Calculated properties

When a Ba(Rb) center in alpha-rubidium azide (space group I4/mcm) (1 in 8) is calculated with DFT (PBEsol) (remark: doubtful), the net spin magnetic moment per cell is 0.311 μB and the maximum local spin moment is 0.013 μB.
We ran BEEF-vdW on a V(Ti)× center (site 1 of 4) in Ti₄Pt₄GeSi₃ (space group R3m) (36-atom cell) (remark: doubtful) and found that its net spin magnetic moment per cell is 0.291 μB and its maximum local spin moment is 0.030 μB.
We ran v2-sregTM on a Mo(Se)× center (next to 3 Mo) in WMo₃S₄Se₄ (space group Pmm2) (24-atom cell) and found that its net spin magnetic moment per cell is 2.04 μB and its maximum local spin moment is 1.768 μB.
When an Au(Si) center in 2H-silicon carbide (space group P6₃mc) (6.25% Au) is calculated with MS-B86bl, the net spin magnetic moment per cell is 3 μB and the maximum local spin moment is 0.564 μB.
When a Si(As) center in Al₆N₅As (space group R3) (1 in 4) is calculated with DFT (PBEsol), the net spin magnetic moment per cell is 1 μB and the maximum local spin moment is 0.213 μB.
We ran hybrid DFT (HSE06) on a Ge(P) center in SrAgP (space group P6₃/mmc) (1 in 8) (remark: doubtful: a missing or small moment may come from starting with too little spin, or none) and found that its net spin magnetic moment per cell is 0.000 μB and its maximum local spin moment is 0.000 μB.
We ran DFT (r2SCAN) on an Al(As)× center in In₃AlP₂As₂ (space group C2) (32-atom cell) (remark: doubtful: the moment doesn't fit the electron count, so bands are partly filled on this k-mesh) and found that its net spin magnetic moment per cell is 0.667 μB and its maximum local spin moment is 0.115 μB.
We ran PBEsol+SOC on a V(Cr)× center in MgCrGaS₄ (space group Imma) (28-atom cell) (remark: doubtful: the moment doesn't fit the electron count, so bands are partly filled on this k-mesh) and found that its net spin magnetic moment per cell is 8.431 μB, its maximum local spin moment is 2.809 μB and its largest single-atom μ_orb (magnitude) is 0.034 μB.
We ran DFT (r2SCAN) on a W(Ge) center in alpha-cristobalite germania (space group P4₁2₁2) (1 in 8) and found that its net spin magnetic moment per cell is 2 μB and its maximum local spin moment is 1.422 μB.
We ran PBEsol+U+SOC on N substituting for O (site 1 of 9) in US2O9 (space group P-1) (1 in 18) and found that its net spin magnetic moment per cell is 1.001 μB, its maximum local spin moment is 0.494 μB and its largest single-atom μ_orb (magnitude) is 0.002 μB.
We ran vdW-DF-C09 on a Cl(S) center (site 1 of 2) in a sheet of TiS₂I₂ (1 in 12) and found that its net spin magnetic moment per cell is 1 μB and its maximum local spin moment is 0.344 μB.
When a Br(F) center in LiSrCuF₆ (space group P312) (1 in 18) is calculated with DFT (PBEsol), the net spin magnetic moment per cell is 6 μB and the maximum local spin moment is 1.124 μB.
When Sn substituting for As in Pt5NiAs (space group Pmmm) (1 in 4) is calculated with DFT (r2SCAN), the net spin magnetic moment per cell is 0.000 μB.
When a Cs(Rb) center in Rb₂NiBr₅ (space group I4mm) (1 in 8) is calculated with DFT (PBEsol), the net spin magnetic moment per cell is 4 μB and the maximum local spin moment is 0.652 μB.
We ran r²SCAN+rVV10 on a Fe(Sn) center in SnPtS₂Se₂ (space group C2) (1 in 4) and found that its net spin magnetic moment per cell is 4 μB and its maximum local spin moment is 3.305 μB.
When an In(P) center in wurtzite-derived Mg₂PN₃ (1 in 8) is calculated with mBEEF, the net spin magnetic moment per cell is 1.999 μB and the maximum local spin moment is 0.451 μB.